Computed values

crystal  symmetry  method  result
Rb2PdSb2  Cmcm  r2SCAN+rVV10  Vzz(Sb) 22.8 ×10²¹ V/m²; quadrupole asymmetry parameter for antimony 0.06; size of the Sb NMR quadrupolar coupling CQ 300 MHz; maximum antimony nuclear quadrupole resonance (NQR) frequency 89.9 MHz
CaY2Se4  Imma  r2SCAN+rVV10  Vzz(Ca) -1.25 ×10²¹ V/m²; quadrupole asymmetry parameter for calcium 0.07; size of the Ca NMR quadrupolar coupling CQ 1.23 MHz; maximum calcium nuclear quadrupole resonance (NQR) frequency 0.264 MHz
Cu3(PO4)F3  R3  r2SCAN+U  Vzz(F) 13.5 ×10²¹ V/m²; quadrupole asymmetry parameter for fluorine 0.34
Sr2LaPuO6  P21/c  r2SCAN+U  Vzz(Sr) -6.09 ×10²¹ V/m²; quadrupole asymmetry parameter for strontium 0.59; size of the Sr NMR quadrupolar coupling CQ 44.9 MHz; maximum strontium nuclear quadrupole resonance (NQR) frequency 7.27 MHz; Vzz(La) 6.43 ×10²¹ V/m²; quadrupole asymmetry parameter for lanthanum 0.57
AcUZrS6  P-31c  r2SCAN+rVV10  Vzz(S) 1.48 ×10²¹ V/m²; quadrupole asymmetry parameter for sulfur 0.52; size of the S NMR quadrupolar coupling CQ 2.49 MHz; maximum sulfur nuclear quadrupole resonance (NQR) frequency 1.30 MHz
Rh5Al2Si  Pbam  r2SCAN meta-GGA  Vzz(Al) 1.62 ×10²¹ V/m²; quadrupole asymmetry parameter for aluminum 0.04; size of the Al NMR quadrupolar coupling CQ 5.75 MHz; maximum aluminum nuclear quadrupole resonance (NQR) frequency 1.72 MHz; Vzz(Si) 2.44 ×10²¹ V/m²; quadrupole asymmetry parameter for silicon 0.63
MgAl2S4  Pnma  r2SCAN meta-GGA  Vzz(Mg) -0.116 ×10²¹ V/m²; quadrupole asymmetry parameter for magnesium 0.92; size of the Mg NMR quadrupolar coupling CQ 0.557 MHz; maximum magnesium nuclear quadrupole resonance (NQR) frequency 0.149 MHz
Cr2RhIr  Pmm2  r2SCAN meta-GGA  Vzz(Rh) -2.02 ×10²¹ V/m²; quadrupole asymmetry parameter for rhodium 0.37
AgCuO2  C2/m  r2SCAN meta-GGA  Vzz(Ag) -13.2 ×10²¹ V/m²; quadrupole asymmetry parameter for silver 0.43; Vzz(Cu) -11.8 ×10²¹ V/m²; quadrupole asymmetry parameter for copper 0.23; size of the Cu NMR quadrupolar coupling CQ 62.7 MHz; maximum copper nuclear quadrupole resonance (NQR) frequency 31.6 MHz
MgHg2  I4/mmm  r2SCAN meta-GGA  Vzz(Mg) -1.37 ×10²¹ V/m²; quadrupole asymmetry parameter for magnesium 0.00; size of the Mg NMR quadrupolar coupling CQ 6.57 MHz; maximum magnesium nuclear quadrupole resonance (NQR) frequency 1.97 MHz
Ba2Pt6GaB  R-3m  r2SCAN meta-GGA  Vzz(Ba) -2.81 ×10²¹ V/m²; quadrupole asymmetry parameter for barium 0.00; size of the Ba NMR quadrupolar coupling CQ 16.1 MHz; maximum barium nuclear quadrupole resonance (NQR) frequency 8.03 MHz; Vzz(Ga) -11.6 ×10²¹ V/m²; quadrupole asymmetry parameter for gallium 0.00
Y2Rh3Zn  P63/mmc  r2SCAN meta-GGA  Vzz(Y) 0.68 ×10²¹ V/m²; quadrupole asymmetry parameter for yttrium 0.00; Vzz(Rh) -7.96 ×10²¹ V/m²; quadrupole asymmetry parameter for rhodium 0.26; Vzz(Zn) -5.04 ×10²¹ V/m²; quadrupole asymmetry parameter for zinc 0.00